First-principles data

- unsupported (-111) nanosheet comprising 5 cationic layers of m-Hf0.5Zr0.5O2 (P21/c), Hf and Zr on alternating planes, each surface covered with 3 H2O per 44 Å² cell: r2SCAN+rVV10 (remark: not checked against measurements) mean cation–anion bond length in cation layer 1 (numbered from the surface, average of the two faces) 2.143 angstrom, mean cation–anion bond length in cation layer 2 (numbered from the surface, average of the two faces) 2.133 angstrom, mean cation–anion bond length in cation layer 3 (numbered from the surface, average of the two faces) 2.133 angstrom
- T-phase (P42/nmc) ZrO2 (112) film with 4 layers of metal ions and vacuum on both sides, indices defined for lattice constants 3.6, 3.6, 5.2 Å, nothing adsorbed: r2SCAN+rVV10 (remark: not checked against measurements; the film left that phase as it relaxed, and what it became depends on the search) mean cation–anion bond length in cation layer 1 (numbered from the surface, average of the two faces) 2.107 angstrom, mean cation–anion bond length in cation layer 2 (numbered from the surface, average of the two faces) 2.130 angstrom
- unsupported (-111) nanosheet comprising 5 cationic layers of m-HfO2 (P21/c), 2 H2O adsorbed on each surface per 44 Å² cell: r2SCAN+rVV10 (remark: not checked against measurements) mean cation–anion bond length in cation layer 1 (numbered from the surface, average of the two faces) 2.128 angstrom, mean cation–anion bond length in cation layer 2 (numbered from the surface, average of the two faces) 2.125 angstrom, mean cation–anion bond length in cation layer 3 (numbered from the surface, average of the two faces) 2.124 angstrom
- isolated GaN(110) slab of 7 cation planes built from the B1 (Fm-3m) phase, nothing adsorbed on either face: r2SCAN+rVV10 (remark: not checked against measurements; it may have no barrier to the lower form; only metastable) mean cation–anion bond length in cation layer 1 (numbered from the surface, average of the two faces) 2.059 angstrom, mean cation–anion bond length in cation layer 2 (numbered from the surface, average of the two faces) 2.071 angstrom, mean cation–anion bond length in cation layer 3 (numbered from the surface, average of the two faces) 2.116 angstrom, mean cation–anion bond length in cation layer 4 (numbered from the surface, average of the two faces) 2.100 angstrom
- substrate-free GeO2 film (tetragonal rutile, P42/mnm) with (110) orientation and 6 layers of cations, nothing adsorbed on either face: r2SCAN+rVV10 (remark: not checked against measurements) mean cation–anion bond length in cation layer 1 (numbered from the surface, average of the two faces) 1.871 angstrom, mean cation–anion bond length in cation layer 2 (numbered from the surface, average of the two faces) 1.887 angstrom, mean cation–anion bond length in cation layer 3 (numbered from the surface, average of the two faces) 1.887 angstrom
- a free-standing (001) film of 10 cation layers cut from rutile (P42/mnm) TiO2, 2×2 cell, with 2 × (O replaced by 2 F) on each face per 84 Å² cell: r2SCAN+rVV10 (remark: not checked against measurements) mean cation–anion bond length in cation layer 1 (numbered from the surface, average of the two faces) 1.829 angstrom, mean cation–anion bond length in cation layer 2 (numbered from the surface, average of the two faces) 1.915 angstrom, mean cation–anion bond length in cation layer 3 (numbered from the surface, average of the two faces) 1.936 angstrom, mean cation–anion bond length in cation layer 4 (numbered from the surface, average of the two faces) 1.941 angstrom, mean cation–anion bond length in cation layer 5 (numbered from the surface, average of the two faces) 1.943 angstrom
- a free-standing (110) film of 10 cation layers cut from rock salt (Fm-3m) MgO, at +2% biaxial strain, bare: r2SCAN+rVV10 (remark: not checked against measurements) mean cation–anion bond length in cation layer 1 (numbered from the surface, average of the two faces) 2.053 angstrom, mean cation–anion bond length in cation layer 2 (numbered from the surface, average of the two faces) 2.094 angstrom, mean cation–anion bond length in cation layer 3 (numbered from the surface, average of the two faces) 2.119 angstrom, mean cation–anion bond length in cation layer 4 (numbered from the surface, average of the two faces) 2.113 angstrom, mean cation–anion bond length in cation layer 5 (numbered from the surface, average of the two faces) 2.116 angstrom
- free-standing (0001) film of 4 cation layers cut from hexagonal (P-3m1) La2O3, indexed with a = 3.9 Å, b = 3.9 Å, c = 6.1 Å, (2×2) slab, each surface with 5 adsorbed H2O per 53 Å²: r2SCAN+rVV10 (remark: not checked against measurements; the film left that phase as it relaxed, and what it became depends on the search; the phase may yet survive in DFT) mean cation–anion bond length in cation layer 1 (numbered from the surface, average of the two faces) 2.496 angstrom, mean cation–anion bond length in cation layer 2 (numbered from the surface, average of the two faces) 2.455 angstrom
- 8-cation-layer free-standing (11-20) slab of hexagonal wurtzite ZnO (P63mc), nothing adsorbed on either face: r2SCAN+rVV10 (remark: not checked against measurements) mean cation–anion bond length in cation layer 1 (numbered from the surface, average of the two faces) 1.890 angstrom, mean cation–anion bond length in cation layer 2 (numbered from the surface, average of the two faces) 1.967 angstrom, mean cation–anion bond length in cation layer 3 (numbered from the surface, average of the two faces) 1.973 angstrom, mean cation–anion bond length in cation layer 4 (numbered from the surface, average of the two faces) 1.970 angstrom
- free-standing Al2O3(-201) (θ parent phase, C2/m, thickness of 8 cation layers), indices defined for lattice constants 11.8, 2.9, 5.6 Å, nothing adsorbed: r2SCAN+rVV10 (remark: not checked against measurements) mean cation–anion bond length in cation layer 1 (numbered from the surface, average of the two faces) 1.828 angstrom, mean cation–anion bond length in cation layer 2 (numbered from the surface, average of the two faces) 1.836 angstrom, mean cation–anion bond length in cation layer 3 (numbered from the surface, average of the two faces) 1.847 angstrom, mean cation–anion bond length in cation layer 4 (numbered from the surface, average of the two faces) 1.852 angstrom
- freestanding (100)-oriented cubic fluorite CeO2 (Fm-3m) film 6 cation layers thick, 3 H2O adsorbed on each surface per 29 Å² cell: r2SCAN+rVV10 (remark: not checked against measurements; some molecules are loosely bound and turn easily; sensitive to the arrangement of H) bond length averaged over cation layer 1 counting inward from the surface with the higher vacuum level E_vac 2.356 angstrom, bond length averaged over cation layer 2 counting inward from the surface with the higher vacuum level E_vac 2.347 angstrom, bond length averaged over cation layer 3 counting inward from the surface with the higher vacuum level E_vac 2.350 angstrom, bond length averaged over cation layer 4 counting inward from the surface with the higher vacuum level E_vac 2.350 angstrom, bond length averaged over cation layer 5 counting inward from the surface with the higher vacuum level E_vac 2.347 angstrom, bond length averaged over cation layer 6 counting inward from the surface with the higher vacuum level E_vac 2.356 angstrom